First-principles data

CuPtAgAl [F-43m, cubic] was studied in r²SCAN, where its wavenumber of the lowest-lying optical phonon at the Brillouin zone centre (negative if imaginary) equals 117.1 cm-1. Within GGA-PBEsol, La2OTe2 [Ibam] is found to have a ΔE_f of -2.28 eV/atom. Within rVV10, WSTe [P-6m2, hexagonal] is found to have a ΔE_f of -0.35 eV/atom. MgPdZn2 [P4/mmm] was studied in SevenNet-0 (machine-learned potential), where its incompressibility equals 102 GPa. ordered Nb0.875Ta0.125 [I4/mmm, tetragonal] was studied in LDA, where its density of electronic states g(E) within roughly 0.2 eV on either side of the Fermi level equals 1.489 states/eV per atom. Within HSE03, Sr2AlAsO6 [Fm-3m] (+2% uniaxial strain along [111]) is found to have a computed band-gap energy of 2.79 eV. Within r²SCAN, Y6Si3TeS2 [C2/m] is found to have an average distance from Te to its 6 nearest neighbors of 2.989 Å and an average distance from S to its 6 nearest neighbors of 2.863 Å. Within r²SCAN, InAl3Sb4 [I-42m] (+2% biaxial strain in the (100) plane, other dimensions held) is found to have a strain-induced change in total energy of 8.723 meV per atom and an average of the two in-plane principal stresses (tension taken as positive) of 2.175 GPa. Within r²SCAN, L12 Mn3Pt [Pm-3m, cubic] (uniaxial strain ε = -1.2% along [110]) is found to have a wavenumber of the lowest-lying optical phonon at the Brillouin zone centre (negative if imaginary) of 131.0 cm-1. ordered Sc0.625In0.375N [Pmmm, orthorhombic] was studied in HSE, where its computed direct gap E_g,dir equals 1.856 eV. La2Pt4ZnAg3 [C222, orthorhombic] ((100) in-plane biaxial strain of +2%) was studied in SevenNet-l3i5 (machine-learned potential), where its average volume per atom equals 21.2 A^3/atom. MnFeZn4 [P4/mmm, tetragonal] was studied in PBEsol+DMFT, where its largest lasting magnetic moment of any d shell in the paramagnetic regime equals 2.740 Bohr magnetons and its largest instantaneous d-shell magnetic moment equals 3.073 Bohr magnetons.